Calculated properties

At the vdW-DF-cx level, Zn4SnSi3P8 (No. 5) (remark: doubtful: it includes the strain energy of another functional's geometry) shows an alloy formation enthalpy from the I-42d parent compounds ZnSnP2 and ZnSiP2 of 12.8 meV/atom.